Computed values

marrite (PbAgAsS3)
functional: r2SCAN+rVV10
formation energy: -0.41 eV/atom

CoNi3 in P-6m2, (11-20) surface, 4.9 Å film
functional: PBEsol
mean nearest-neighbor separation: 2.374 Å
separation of the film's two opposite outermost atomic planes: 3.502 Å
shortest interatomic contact: 2.344 Å

MnCr2O8 in P-3, sheet, 2 layers
functional: r2SCAN+rVV10
mean nearest-neighbor separation: 1.649 Å
geometric thickness (center to center of the outermost atoms): 13.00 Å
avg. interlayer spacing: 6.620 Å

ZnSe in R3m, No. 160, (11-20) surface, 6.0 Å slab
functional: PBEsol
CBM depth below vacuum: 3.62 eV
measured: ZnSe (cubic, F-43m): electron affinity 4.09 eV

Al5NiTi in R3m, No. 160
functional: r2SCAN
near-Fermi-level density of states (DOS, window half-width ≈ 0.4 eV): 0.492 states/eV per atom

AgLaSi in Cmcm, No. 63
functional: r2SCAN
Θ_D (elastic): 311.9 K

W10Nb4MoTa in Amm2, No. 38
functional: PET-OMat-S (machine-learned potential)
mean atomic volume: 16.7 Å³/atom

Al6Rh5Pt in Cmmm, No. 65
functional: PET-OMat-S (machine-learned potential)
B_0: 188 GPa

BiCu4Au8 in C2/m, No. 12, substitutional Ni impurity at the Au site (14-fold site), 1 out of 16
functional: PBEsol
substitution energy: 0.48 eV

Zn4Se3Te in Amm2, No. 38, neutral Zn-on-Te antisite, relative to the pure elements, supercell of 32 atoms
functional: PBEsol
E_f: 3.66 eV

L21 GaCo2Ta
functional: PBEsol
near-Fermi-level density of states (DOS, window half-width ≈ 0.4 eV): 0.565 states/eV per atom
spin polarization near the Fermi level: -5.57 %
largest local magnetic moment (spin contribution): 0.945 Bohr magnetons
magnetocrystalline anisotropy K per atom (K > 0 for an easy axis): 0.000 meV atom⁻¹
magneto-crystalline anisotropy energy (MAE) per volume (positive values favour an easy axis): 0.000 MJ/m³
orbital moment m_orb of the most strongly magnetic element: 0.055 Bohr magnetons

ZnPdLa in Pnma, No. 62, substitutional Hg impurity at the Zn site, 1 out of 8
functional: PBEsol
near-Fermi-level density of states (DOS, window half-width ≈ 0.4 eV): 0.653 states/eV per atom